Simulation summary

tetragonal AgO(001) surface, film thickness 11.5 Å
functional: DFT (PBE)
conduction band minimum below the vacuum level: 5.54 eV

ThRhAl (#189)
functional: r²SCAN+SOC
remark: doubtful: it includes the strain energy of another functional's geometry
E_f: -0.97 eV per atom

zinc-blende CdSe (F-43m), (110) surface, 11.0 Å film
functional: HSE06@PBE
theoretical lowest direct band-gap energy E_dir: 1.913 eV
experiment: bulk CdSe (zincblende, F-43m): band gap = 1.7 eV (300 K)

AlBPN (I212121)
functional: DFT-LDA
volume: 10.9 Å³ per atom

Ga5AlN6 (P31m), (10-10) surface, 4.8 Å film
functional: DFT (PBEsol)
conduction band minimum below the vacuum level: 4.21 eV

InAlSb2 (R3m), (11-20) surface, 8.9 Å film
functional: DFT-LDA
theoretical energy band gap: 0.71 eV

W2S3Se (P2/m), sheet, 4 layers
functional: PBE0@PBE
theoretical energy band gap: 2.19 eV

ordered Zr0.5Ti0.5O2 (#51), Ti-site Nb, 25% Nb-doped
functional: DFT-LDA
remark: doubtful
net spin magnetisation per cell: 0.000 Bohr magnetons
max. atomic spin moment ms: 0.000 Bohr magnetons

Ta3Mo3N4(110) surface (#99), film thickness 6.4 Å
functional: r²SCAN+rVV10
DOS near EF (about ±0.2 eV): 0.545 states/eV per atom

ordered Ge0.25Si0.75O2 (#65), Si-site Sb (site 2 of 2), 8.33% Sb-doped
functional: DFT (PBEsol)
theoretical max. energy gap near EF: 2.580 eV
theoretical energy of the lowest unoccupied state relative to the highest occupied state: 0.000 eV

WSiGe (P3212), (0001) surface, 11.1 Å film
functional: r2SCAN meta-GGA
work function: 4.35 eV

Mg3P2(11-20) surface (#164), film thickness 12.4 Å
functional: DFT (PBEsol)
conduction band minimum below the vacuum level: 3.40 eV